Simulation summary

Calculations on the 180° DW on (31-40) in wurtzite-type InN (IDB*-type boundary kinked every 3½ cells, advancing by displacement of its kinks, biaxially strained by +2% in the plane normal to the polar axis) with r2SCAN+rVV10 (remark: one structure has almost no gap) yield an average bond length of In in the domain interior of 2.176 angstrom, a mean bond length of In at the wall of 2.175 angstrom and an In mean bond length (moving domain wall, transition state) of 2.182 angstrom.